Relaxed structures from a DFT study of interstitial H near the interface of SiO2 on relaxed Si0.75Ge0.25(001)

They can include metastable forms and reference structures, such as a clean host or a free molecule. Learned potentials proposed many of the starting structures, and made any amorphous part.

A periodic cell (Ge24H5O72Si112, charge -1), relaxed in r2SCAN:
213
Lattice="10.9898 0 0 0 10.9898 0 0.0872 0.6446 30.3031" pbc="T T T"
H 2.727 8.348 0.032
O 10.632 5.253 0.132
O 10.91 0.386 0.294
O 5.28 9.137 0.429
O 3.503 10.968 0.369
Ge 6.601 1.22 0.543
Ge 1.722 7.325 0.546
Si 4.686 4.718 0.707
Si 6.563 6.278 0.722
Si 0.95 1.55 0.828
Si 9.86 10.206 0.773
Si 9.498 4.374 0.893
Si 5.763 8.243 1.726
Si 2.732 0.413 1.791
Si 5.588 2.919 1.939
Si 2.87 5.707 1.892
Si 0.103 8.51 1.918
Si 8.2 0.216 2.046
Si 10.816 2.976 2.19
Si 8.2 5.674 2.257
Si 4.206 7.113 3.237
Si 1.534 9.838 3.23
Si 4.14 1.618 3.263
Si 1.438 4.344 3.269
Si 9.682 7.16 3.319
Si 6.936 9.678 3.273
Si 9.521 1.558 3.484
Si 6.923 4.169 3.469
Ge 5.496 0.126 4.605
Si 2.851 8.469 4.64
Ge 0.062 0.148 4.668
Si 2.793 2.975 4.66
Ge 0.046 5.708 4.671
Ge 5.499 5.658 4.686
Si 8.331 8.461 4.723
Si 8.268 2.917 4.886
Ge 6.861 1.5 6.136
Ge 1.433 1.59 6.074
Si 4.124 4.303 6.099
Si 9.675 4.328 6.127
Ge 1.454 7.107 6.066
Ge 6.941 7.055 6.083
Si 4.153 9.796 6.079
Si 9.675 9.796 6.115
Si 5.532 8.448 7.444
Si 2.806 0.18 7.456
Si 8.304 0.16 7.482
Si 5.491 2.934 7.474
Si 0.046 2.954 7.471
Si 2.788 5.684 7.458
Si 8.304 5.676 7.487
Si 0.045 8.442 7.48
Si 4.136 1.571 8.834
Si 9.651 1.578 8.812
Si 1.433 4.303 8.814
Si 6.922 4.28 8.813
Si 4.155 7.072 8.794
Si 9.648 7.073 8.832
Si 1.44 9.797 8.826
Si 6.921 9.788 8.812
Si 8.306 2.94 10.187
Si 2.8 2.96 10.189
Ge 11.01 5.648 10.191
Ge 5.513 5.669 10.177
Si 2.815 8.427 10.187
Si 8.273 8.447 10.179
Ge 0.036 11.176 10.2
Ge 5.539 11.174 10.201
Ge 1.44 1.607 11.613
Ge 6.939 1.603 11.631
Si 4.146 4.297 11.591
Si 9.642 4.277 11.599
Ge 1.438 7.03 11.594
Ge 6.909 7.077 11.593
Si 4.165 9.778 11.577
Si 9.618 9.79 11.56
Si 8.273 5.65 12.933
Si 10.965 8.402 12.889
Si 2.854 11.18 12.926
Si 0.038 2.976 13.011
Si 5.54 3.018 12.988
Si 2.786 5.611 13.002
Si 5.499 8.431 12.992
Si 8.321 11.162 12.981
Si 1.376 9.789 14.127
Si 4.221 1.593 14.295
Si 9.65 1.605 14.339
Si 4.089 7.047 14.332
Si 9.643 6.989 14.276
Si 6.951 9.764 14.312
Si 1.439 4.264 14.447
Si 6.876 4.426 14.378
Si 8.276 3.029 15.636
Si 2.641 8.431 15.557
Si 8.335 8.386 15.643
Ge 0.074 11.141 15.621
Ge 5.663 11.224 15.67
Si 2.827 2.819 15.759
Ge 0.061 5.74 15.797
Ge 5.479 5.819 15.816
H 5.436 3.071 16.127
Ge 3.743 10.157 16.702
Si 1.996 0.825 16.838
Si 10.116 9.349 16.837
Si 7.068 1.659 17.046
Si 4.332 4.12 17.047
Si 0.873 7.712 16.958
Si 6.888 7.271 17.144
Ge 9.758 4.142 17.152
H 10.773 3.091 17.62
O 8.357 0.969 17.887
O 3.275 5.083 18.06
O 7.546 6.151 18.121
H 3.919 9.727 18.149
O 6.329 8.416 18.205
Si 5.46 2.62 18.392
O 9.731 9.776 18.393
O 1.816 0.678 18.506
O 1.085 7.606 18.613
O 4.346 1.432 18.699
Si 8.731 5.395 18.909
Si 8.841 10.96 19.048
O 2.266 2.974 19.345
Si 2.406 4.555 19.303
O 0.888 5.104 19.267
Si 2.891 1.51 19.397
O 9.754 6.537 19.482
Si 0.373 6.583 19.646
Si 6.474 9.088 19.669
O 7.498 10.328 19.703
O 6.014 2.996 19.891
O 9.729 0.727 20.202
O 8.055 4.657 20.195
O 5.024 9.62 20.2
Si 6.625 4.175 20.78
O 3 4.945 20.758
O 5.574 5.405 20.84
O 6.997 8.017 20.792
O 3.087 1.086 20.938
O 3.83 7.401 20.886
O 0.781 6.901 21.178
Si 4.13 5.888 21.364
Si 4.205 8.884 21.395
Si 10.244 11.31 21.683
O 2.871 9.664 21.847
O 9.917 9.736 21.836
O 0.833 0.471 22.007
Si 2.427 11.208 22.112
O 6.851 3.543 22.247
Si 6.731 8.048 22.392
O 5.265 8.718 22.639
Si 0.452 6.64 22.728
O 9.417 1.144 22.806
O 4.032 5.812 22.979
O 6.827 6.551 22.975
O 10.939 5.15 23.128
O 10.134 7.494 23.104
Si 9.448 8.93 23.141
O 7.84 8.91 23.181
O 3.005 0.614 23.572
O 1.761 6.986 23.629
Si 6.368 3.128 23.72
O 5.006 2.274 23.766
Si 9.059 1.84 24.218
Si 3.118 6.313 24.214
O 7.496 2.169 24.341
O 9.915 3.181 24.366
Si 10.045 4.771 24.427
Si 7.051 5.891 24.432
O 8.61 5.507 24.543
O 9.951 9.576 24.502
Si 3.943 1.406 24.62
O 6.209 4.51 24.564
O 2.796 5.035 25.137
O 3.929 7.388 25.116
O 3.013 2.44 25.438
O 9.388 0.913 25.493
O 6.528 6.968 25.539
O 4.665 11.437 25.728
O 10.836 5.174 25.775
Si 10.092 10.495 25.781
O 0.69 10.683 26.014
Si 3.149 3.863 26.173
Si 5.134 7.521 26.195
O 5.215 9.062 26.691
O 4.593 4.037 26.877
Si 4.501 10.479 27.038
O 9.427 9.8 27.088
O 2.92 10.273 27.31
O 2.139 3.901 27.41
Si 10.568 5.132 27.358
Si 1.441 10.871 27.429
O 4.845 6.593 27.491
O 9.073 5.66 27.703
O 1.361 1.434 27.808
O 10.701 3.614 27.96
Si 5.13 5.074 27.992
O 0.66 6.151 28.026
O 6.701 4.72 28.117
Si 1.171 2.957 28.263
O 5.081 11.103 28.437
O 0.627 10.009 28.532
Si 10.058 9.529 28.55
Si 7.943 5.446 28.836
O 10.084 7.986 28.98
O 4.429 4.921 29.445
Si 0.311 6.975 29.383
O 7.372 6.827 29.508
H 7.401 2.397 29.614
O 9.238 10.341 29.678
O 1.546 3.044 29.825
O 8.558 4.494 30.013
Si 5.068 11.236 30.078

A periodic cell (Ge24H5O72Si112, charge -1), relaxed in r2SCAN:
213
Lattice="10.9898 0 0 0 10.9898 0 0.0872 0.6446 30.3031" pbc="T T T"
H 2.738 8.345 0.019
O 10.643 5.256 0.118
O 10.916 0.348 0.297
O 5.306 9.12 0.411
O 3.528 10.949 0.359
Ge 6.625 1.201 0.527
Ge 1.736 7.316 0.528
Si 4.707 4.705 0.688
Si 6.585 6.265 0.706
Si 0.966 1.518 0.787
Si 9.875 10.175 0.809
Si 9.516 4.364 0.875
Si 5.787 8.231 1.712
Si 2.752 0.401 1.775
Si 5.61 2.905 1.919
Si 2.891 5.7 1.873
Si 0.132 8.487 1.929
Si 8.214 0.21 2.052
Si 10.849 2.963 2.153
Si 8.221 5.661 2.244
Si 4.161 1.608 3.247
Si 1.461 4.334 3.248
Si 4.226 7.105 3.221
Si 1.561 9.829 3.225
Si 9.701 7.142 3.316
Si 6.952 9.667 3.267
Si 9.55 1.558 3.467
Si 6.943 4.156 3.454
Ge 5.516 0.119 4.596
Si 2.817 2.969 4.642
Si 2.879 8.461 4.633
Ge 0.085 0.143 4.655
Ge 5.521 5.65 4.668
Ge 0.071 5.693 4.66
Si 8.352 8.453 4.714
Si 8.296 2.912 4.871
Ge 6.888 1.493 6.123
Ge 1.457 1.586 6.058
Si 4.146 4.299 6.084
Si 9.7 4.321 6.118
Ge 6.962 7.045 6.068
Ge 1.477 7.098 6.054
Si 4.177 9.791 6.072
Si 9.699 9.791 6.103
Si 2.829 0.178 7.443
Si 2.813 5.679 7.45
Si 5.558 8.441 7.43
Si 0.073 2.948 7.458
Si 5.517 2.932 7.459
Si 8.327 5.673 7.474
Si 0.071 8.439 7.468
Si 8.332 11.145 7.474
Si 4.158 1.573 8.819
Si 9.685 1.573 8.804
Si 1.454 4.297 8.806
Si 6.949 4.277 8.8
Si 4.18 7.073 8.783
Si 9.67 7.071 8.818
Si 1.466 9.796 8.814
Si 6.947 9.778 8.799
Si 8.341 2.94 10.173
Si 2.822 2.957 10.184
Ge 0.039 5.646 10.178
Ge 5.539 5.667 10.16
Si 2.842 8.433 10.177
Si 8.302 8.444 10.173
Ge 0.073 11.176 10.198
Ge 5.563 11.17 10.176
Ge 1.471 1.609 11.628
Ge 6.971 1.593 11.596
Si 4.166 4.306 11.575
Si 9.671 4.273 11.598
Ge 1.458 7.033 11.57
Ge 6.93 7.072 11.582
Si 4.192 9.792 11.568
Si 9.651 9.791 11.552
Si 5.567 3.002 12.939
Si 8.3 5.652 12.927
Si 10.997 8.4 12.879
Si 2.89 11.184 12.948
Si 0.075 2.989 13.027
Si 2.799 5.622 12.982
Si 5.526 8.442 12.97
Si 8.351 11.17 12.963
Si 1.401 9.784 14.135
Si 4.253 1.63 14.296
Si 9.669 1.609 14.337
Si 6.885 4.404 14.334
Si 9.676 6.987 14.269
Si 4.098 7.071 14.295
Si 6.999 9.758 14.287
Si 1.513 4.255 14.458
Si 8.276 3.026 15.643
Si 2.664 8.432 15.584
Si 8.381 8.393 15.64
Ge 0.118 11.165 15.616
Ge 5.691 11.2 15.633
Ge 5.469 5.812 15.745
Si 2.985 2.938 15.813
Ge 0.092 5.725 15.784
Ge 3.75 10.206 16.683
Si 2.054 0.93 16.766
Si 10.151 9.376 16.841
Si 7.026 1.64 17.029
Si 0.886 7.683 16.975
Si 6.877 7.27 17.078
Ge 9.736 4.186 17.171
Si 4.259 4.631 17.462
H 10.732 3.123 17.658
O 8.237 1.012 17.988
O 2.67 4.695 18.074
O 7.485 6.139 18.081
O 6.31 8.429 18.125
H 3.945 9.856 18.149
Si 5.419 2.783 18.319
O 1.81 0.728 18.422
H 4.704 5.744 18.404
O 9.718 9.836 18.374
O 1.113 7.483 18.621
O 4.17 1.791 18.718
Si 8.7 5.482 18.909
Si 8.791 10.956 19.083
O 9.665 6.71 19.418
Si 2.761 1.534 19.453
Si 2.046 4.38 19.519
O 0.595 5.066 19.607
Si 6.438 9.025 19.621
O 6.221 3.012 19.734
Si 0.265 6.645 19.715
O 7.481 10.25 19.726
O 1.86 2.822 19.792
O 9.684 0.706 20.241
O 8.081 4.783 20.247
O 4.985 9.541 20.164
O 6.936 7.9 20.703
Si 6.681 4.15 20.761
O 2.931 4.878 20.772
O 3.795 7.31 20.822
O 3.161 0.883 20.871
O 5.524 5.268 20.886
O 0.659 7.099 21.217
Si 4.086 5.809 21.345
Si 4.17 8.786 21.353
Si 10.265 11.295 21.7
O 2.845 9.548 21.866
O 9.934 9.725 21.886
O 0.869 11.425 21.957
Si 2.45 11.111 22.088
O 6.915 3.427 22.187
Si 6.702 7.947 22.307
O 5.235 8.597 22.584
Si 0.436 6.742 22.769
O 9.494 1.133 22.854
O 6.845 6.467 22.915
O 4.008 5.792 22.964
O 10.929 5.234 23.09
O 7.785 8.854 23.061
Si 9.377 8.96 23.18
O 10.169 7.584 23.309
O 3.035 0.559 23.536
O 1.782 7.025 23.624
O 5.088 2.165 23.706
Si 6.427 3.056 23.675
Si 9.146 1.871 24.245
Si 3.118 6.316 24.203
O 9.982 3.226 24.298
O 7.572 2.159 24.359
Si 10.064 4.813 24.395
Si 7.044 5.84 24.389
O 6.214 4.449 24.491
O 8.604 5.486 24.537
Si 3.983 1.363 24.57
O 9.633 9.701 24.555
O 2.787 5.044 25.13
O 3.932 7.384 25.106
O 3.076 2.449 25.343
O 6.514 6.922 25.485
O 9.539 1.047 25.576
O 10.851 5.213 25.747
O 4.669 11.411 25.712
Si 10.046 10.536 25.824
O 0.669 10.507 25.981
Si 3.174 3.849 26.127
Si 5.146 7.503 26.172
O 5.239 9.043 26.67
O 4.61 4.041 26.845
Si 4.507 10.451 27.019
O 9.38 9.885 27.15
Si 10.586 5.127 27.328
O 2.923 10.236 27.283
O 2.158 3.833 27.356
Si 1.431 10.803 27.378
O 4.87 6.586 27.479
O 1.307 1.386 27.669
O 9.092 5.651 27.686
O 10.709 3.597 27.899
Si 5.147 5.064 27.972
O 0.688 6.121 28.018
O 6.718 4.707 28.1
Si 1.162 2.898 28.183
O 5.082 11.079 28.419
O 0.629 10.002 28.536
Si 10.057 9.528 28.571
Si 7.962 5.433 28.818
O 10.101 7.967 28.93
O 4.446 4.908 29.425
Si 0.327 6.964 29.359
O 7.393 6.814 29.492
H 7.433 2.376 29.601
O 1.549 2.951 29.745
O 9.239 10.286 29.735
O 8.578 4.481 29.995
Si 5.088 11.217 30.06

A periodic cell (Ge24H5O72Si112, charge -1), relaxed in r2SCAN:
213
Lattice="10.9898 0 0 0 10.9898 0 0.0872 0.6446 30.3031" pbc="T T T"
H 2.712 8.335 0.011
O 10.618 5.235 0.109
O 10.904 0.374 0.301
O 5.259 9.13 0.429
O 3.484 10.964 0.375
Ge 6.591 1.203 0.532
Ge 1.709 7.312 0.529
Si 4.676 4.699 0.707
Si 6.547 6.27 0.717
Si 0.934 1.541 0.847
Si 9.85 10.196 0.774
Si 9.481 4.366 0.879
Si 5.753 8.234 1.72
Si 2.724 0.405 1.801
Si 5.59 2.905 1.934
Si 2.861 5.698 1.881
Si 0.101 8.498 1.91
Si 8.192 0.206 2.043
Si 10.798 2.973 2.192
Si 8.194 5.669 2.247
Si 4.205 7.097 3.228
Si 1.535 9.82 3.226
Si 4.147 1.605 3.262
Si 1.439 4.331 3.26
Si 9.687 7.146 3.31
Si 6.938 9.661 3.266
Si 9.517 1.543 3.482
Si 6.931 4.153 3.459
Ge 5.507 0.112 4.598
Si 2.86 8.454 4.632
Ge 0.07 0.137 4.66
Si 2.803 2.966 4.652
Ge 5.508 5.643 4.674
Ge 0.056 5.697 4.662
Si 8.341 8.448 4.715
Si 8.275 2.904 4.88
Ge 6.877 1.48 6.13
Ge 1.451 1.573 6.062
Si 4.14 4.289 6.092
Si 9.694 4.309 6.112
Ge 6.96 7.032 6.071
Ge 1.471 7.09 6.057
Si 4.171 9.777 6.067
Si 9.692 9.779 6.107
Si 2.829 0.163 7.442
Si 5.556 8.43 7.427
Si 0.069 2.94 7.455
Si 5.514 2.917 7.464
Si 2.811 5.673 7.452
Si 8.331 5.655 7.472
Si 0.07 8.428 7.47
Si 8.33 11.135 7.475
Si 4.165 1.55 8.819
Si 9.687 1.56 8.8
Si 1.456 4.285 8.801
Si 6.958 4.255 8.798
Si 9.68 7.047 8.813
Si 4.187 7.061 8.785
Si 1.472 9.779 8.815
Si 6.952 9.762 8.796
Si 2.832 2.943 10.166
Si 8.346 2.917 10.177
Ge 0.056 5.633 10.185
Ge 5.557 5.653 10.152
Si 2.852 8.419 10.183
Si 8.312 8.42 10.156
Ge 5.574 11.15 10.182
Ge 0.079 11.163 10.188
Si 9.669 9.756 11.526
Ge 1.489 1.596 11.605
Ge 6.995 1.553 11.61
Si 4.189 4.281 11.55
Si 9.682 4.255 11.592
Ge 1.488 7.012 11.585
Ge 6.952 7.053 11.576
Si 4.212 9.767 11.578
Si 5.588 2.99 12.923
Si 8.328 5.645 12.926
Si 11.016 8.39 12.87
Si 2.899 11.171 12.934
Si 0.089 2.96 13
Si 2.854 5.591 12.979
Si 5.551 8.408 12.979
Si 8.38 11.103 12.959
Si 1.427 9.77 14.125
Si 4.296 1.592 14.277
Si 9.701 1.559 14.293
Si 6.925 4.368 14.315
Si 4.158 7.022 14.325
Si 9.712 6.981 14.264
Si 7.023 9.7 14.311
Si 1.491 4.277 14.417
Si 2.705 8.41 15.549
Si 8.362 3.008 15.56
Ge 0.129 11.132 15.62
Ge 5.731 11.179 15.635
Si 2.872 2.826 15.734
Si 8.38 8.306 15.68
Ge 0.106 5.722 15.778
Ge 5.574 5.773 15.79
Ge 3.808 10.145 16.677
Si 2.069 0.82 16.833
Si 10.162 9.326 16.818
Si 0.931 7.712 16.948
Si 7.161 1.605 16.963
Ge 9.776 4.141 17.123
Si 4.274 4.225 17.056
Si 7.054 7.057 17.242
H 10.859 3.042 17.345
O 8.384 0.938 17.862
H 4.023 9.742 18.124
O 3.404 5.09 18.196
O 7.688 5.905 18.159
O 6.399 8.22 18.229
Si 5.556 2.669 18.271
O 9.779 9.764 18.37
O 1.943 0.678 18.503
O 1.162 7.704 18.607
O 4.437 1.573 18.796
Si 8.844 10.909 19.02
O 0.936 5.223 19.108
Si 8.909 5.27 19.2
O 2.239 3.003 19.287
Si 2.373 4.58 19.34
Si 2.942 1.574 19.415
O 9.793 6.682 19.358
O 6.253 3.296 19.594
Si 0.388 6.668 19.596
Si 6.492 8.99 19.647
O 7.481 10.261 19.61
H 9.835 4.264 19.845
O 5.019 9.518 20.131
O 9.687 0.694 20.182
O 7.891 5.131 20.519
Si 6.531 4.365 20.767
O 2.823 4.936 20.849
O 5.343 5.452 20.806
O 7.019 8.004 20.828
O 3.646 7.422 20.93
O 3.089 1.19 20.971
O 0.753 6.869 21.166
Si 3.95 5.915 21.417
Si 4.164 8.883 21.361
Si 10.214 11.309 21.664
O 2.875 9.74 21.79
O 0.809 0.477 21.935
O 9.864 9.747 21.865
O 6.544 3.505 22.135
Si 2.4 11.258 22.095
Si 6.691 8.036 22.408
O 5.22 8.713 22.605
Si 0.373 6.609 22.705
O 9.419 1.179 22.774
O 3.934 5.83 23.028
O 6.735 6.537 22.987
O 10.859 5.123 23.127
O 10.053 7.47 23.051
O 7.787 8.895 23.224
Si 9.397 8.914 23.154
O 2.902 0.62 23.593
Si 6.244 3.116 23.654
O 1.653 6.97 23.653
O 4.88 2.283 23.796
Si 8.968 1.833 24.175
O 7.398 2.135 24.186
Si 3.009 6.316 24.259
O 9.79 3.181 24.415
Si 9.967 4.768 24.434
Si 6.982 5.877 24.438
O 6.174 4.478 24.539
O 9.939 9.518 24.524
Si 3.845 1.399 24.649
O 8.551 5.54 24.565
O 2.716 5.021 25.168
O 3.817 7.391 25.163
O 9.237 0.863 25.435
O 2.923 2.421 25.495
O 6.429 6.939 25.546
O 4.597 11.423 25.727
O 10.789 5.156 25.77
Si 10.011 10.492 25.772
O 0.595 10.763 26.022
Si 3.096 3.857 26.2
Si 5.049 7.507 26.215
O 5.145 9.049 26.705
O 4.56 4.034 26.865
Si 4.432 10.469 27.038
O 9.364 9.801 27.093
O 2.846 10.276 27.291
Si 10.535 5.134 27.352
Si 1.376 10.894 27.427
O 2.123 3.917 27.464
O 4.781 6.581 27.52
O 9.04 5.66 27.7
O 1.329 1.445 27.85
O 10.676 3.626 27.98
Si 5.093 5.059 27.993
O 0.625 6.169 28.001
O 6.669 4.718 28.107
Si 1.143 2.97 28.298
O 5.021 11.091 28.435
Si 10.009 9.525 28.548
O 0.576 10.007 28.519
Si 7.912 5.44 28.829
O 10.047 7.984 28.988
Si 0.283 6.974 29.369
O 4.412 4.884 29.453
O 7.346 6.822 29.502
H 7.395 2.378 29.605
O 9.206 10.34 29.687
O 1.523 3.055 29.858
O 8.528 4.489 30.008
Si 5.042 11.227 30.074

A periodic cell (Ge24H5O72Si112, net moment 1 μB), relaxed in r2SCAN:
213
Lattice="10.9898 0 0 0 10.9898 0 0.0872 0.6446 30.3031" pbc="T T T"
H 2.685 8.342 0.025
O 10.491 5.372 0.121
O 10.884 0.329 0.32
O 5.288 9.103 0.405
O 3.497 10.919 0.395
Ge 6.588 1.193 0.54
Ge 1.673 7.31 0.509
Si 4.665 4.694 0.688
Si 6.557 6.243 0.709
Si 0.945 1.488 0.808
Si 9.842 10.155 0.827
Si 9.468 4.374 0.89
Si 5.761 8.216 1.708
Si 2.719 0.371 1.806
Si 5.566 2.894 1.928
Si 2.845 5.699 1.861
Si 0.093 8.468 1.945
Si 8.18 0.202 2.057
Si 10.831 2.971 2.138
Si 8.165 5.638 2.277
Si 4.188 7.095 3.215
Si 1.522 9.805 3.244
Si 4.126 1.595 3.262
Si 1.433 4.329 3.251
Si 9.66 7.124 3.326
Si 6.919 9.656 3.271
Si 9.523 1.563 3.455
Si 6.887 4.137 3.476
Ge 5.483 0.104 4.602
Si 2.782 2.959 4.649
Si 2.848 8.443 4.642
Ge 0.047 0.138 4.654
Ge 5.47 5.639 4.678
Ge 0.035 5.678 4.666
Si 8.316 8.441 4.72
Si 8.262 2.897 4.875
Ge 6.858 1.476 6.128
Ge 1.421 1.575 6.061
Si 4.105 4.285 6.098
Si 9.664 4.307 6.122
Ge 6.922 7.034 6.07
Ge 1.443 7.082 6.06
Si 4.144 9.777 6.078
Si 9.663 9.783 6.104
Si 2.794 0.166 7.444
Si 5.525 8.429 7.438
Si 0.037 2.934 7.463
Si 5.486 2.917 7.462
Si 2.772 5.664 7.46
Si 8.291 5.662 7.474
Si 0.036 8.427 7.467
Si 8.297 11.129 7.481
Si 4.126 1.558 8.821
Si 9.649 1.558 8.807
Si 1.413 4.284 8.815
Si 6.915 4.265 8.802
Si 4.147 7.056 8.784
Si 9.633 7.061 8.819
Si 1.432 9.783 8.814
Si 6.914 9.764 8.809
Si 2.792 2.945 10.182
Si 8.304 2.926 10.174
Ge 10.985 5.633 10.185
Ge 5.509 5.656 10.164
Si 2.808 8.416 10.171
Si 8.269 8.43 10.181
Ge 0.035 11.159 10.197
Ge 5.529 11.158 10.183
Ge 1.438 1.596 11.616
Ge 6.941 1.581 11.603
Si 4.14 4.289 11.574
Si 9.621 4.262 11.605
Ge 1.425 7.022 11.566
Ge 6.899 7.057 11.592
Si 4.162 9.764 11.563
Si 9.619 9.775 11.559
Si 5.543 2.997 12.95
Si 10.969 8.383 12.881
Si 2.846 11.152 12.922
Si 11.024 2.966 13.013
Si 2.777 5.614 12.972
Si 8.252 5.636 12.951
Si 5.497 8.427 12.982
Si 8.319 11.156 12.968
Si 1.371 9.771 14.135
Si 4.244 1.572 14.263
Si 9.64 1.596 14.338
Si 9.651 6.97 14.269
Si 4.055 7.061 14.305
Si 6.963 9.753 14.3
Si 1.445 4.285 14.43
Si 6.847 4.385 14.381
Si 2.633 8.424 15.584
Si 8.363 8.385 15.624
Ge 0.07 11.134 15.612
Si 2.768 2.739 15.658
Si 8.271 3.011 15.664
Ge 5.662 11.19 15.668
Ge 0.056 5.722 15.807
Ge 5.44 5.835 15.768
Ge 3.745 10.156 16.717
Si 1.997 0.813 16.815
Si 10.116 9.35 16.839
Si 7.028 1.627 17.047
Si 0.861 7.69 16.975
Si 6.918 7.253 17.079
Ge 9.755 4.142 17.191
H 10.772 3.084 17.643
Si 4.532 4.87 17.766
O 8.22 0.964 17.994
O 7.53 6.083 18.04
O 6.373 8.392 18.149
O 2.911 4.781 18.163
H 3.943 9.806 18.184
Si 5.478 2.778 18.397
O 9.709 9.8 18.376
O 1.8 0.711 18.469
O 4.143 1.856 18.627
O 1.094 7.549 18.621
H 5.001 5.949 18.668
Si 8.72 5.435 18.921
Si 8.802 10.93 19.1
Si 2.778 1.563 19.442
O 9.675 6.665 19.428
Si 2.142 4.433 19.552
O 0.702 5.133 19.559
O 1.892 2.871 19.723
Si 0.279 6.685 19.724
Si 6.49 8.973 19.657
O 6.247 2.886 19.838
O 7.514 10.213 19.772
O 9.726 0.714 20.202
O 8.078 4.726 20.237
O 5.023 9.469 20.169
O 6.98 7.834 20.725
O 3.231 0.932 20.848
Si 6.721 4.066 20.831
O 2.95 4.869 20.873
O 5.536 5.156 20.92
O 3.873 7.256 20.972
O 0.628 7.177 21.218
Si 4.248 8.765 21.416
Si 4.149 5.742 21.47
Si 10.324 11.333 21.668
O 2.939 9.576 21.877
O 9.891 9.8 21.907
O 0.94 11.394 21.871
Si 2.524 11.137 22.066
O 6.989 3.395 22.263
Si 6.763 7.873 22.337
O 5.345 8.628 22.621
O 9.651 1.266 22.798
Si 0.549 6.877 22.802
O 6.773 6.387 22.948
O 10.962 5.407 23.14
O 4.122 5.658 23.083
O 7.918 8.651 23.103
Si 9.452 9.046 23.254
O 3.079 0.623 23.509
O 1.978 7.057 23.515
O 10.502 7.875 23.507
O 5.101 2.263 23.797
Si 6.525 3.008 23.761
O 9.683 3.452 24.117
Si 9.193 1.944 24.185
Si 3.192 6.294 24.248
O 7.586 1.934 24.329
Si 10.05 4.966 24.404
Si 7.118 5.881 24.452
Si 3.984 1.413 24.598
O 6.516 4.385 24.629
O 8.718 5.857 24.573
O 9.468 9.951 24.558
O 3.975 7.376 25.148
O 2.716 5.079 25.181
O 3.035 2.478 25.35
O 9.8 1.271 25.526
O 6.527 6.934 25.535
O 4.643 11.44 25.735
O 10.858 5.089 25.789
Si 10.076 10.698 25.815
O 0.686 10.471 25.96
Si 3.135 3.87 26.151
Si 5.174 7.523 26.226
O 5.27 9.071 26.688
O 4.59 4.095 26.817
Si 4.504 10.461 27.033
O 9.373 10.115 27.155
O 2.928 10.183 27.278
O 2.154 3.829 27.405
Si 10.569 5.046 27.369
Si 1.447 10.777 27.363
O 4.891 6.617 27.538
O 1.353 1.366 27.636
O 9.069 5.57 27.699
O 10.706 3.528 27.96
Si 5.125 5.073 27.988
O 6.684 4.676 28.13
O 0.654 6.059 28.056
Si 1.176 2.853 28.208
O 5.046 11.101 28.438
Si 10.042 9.591 28.533
O 0.625 10.03 28.539
Si 7.94 5.388 28.838
O 10.081 8 28.751
Si 0.248 6.994 29.32
O 4.403 4.892 29.428
O 7.393 6.782 29.51
H 7.39 2.361 29.609
O 1.575 2.883 29.765
O 9.225 10.25 29.754
O 8.545 4.44 30.024
Si 5.055 11.21 30.08
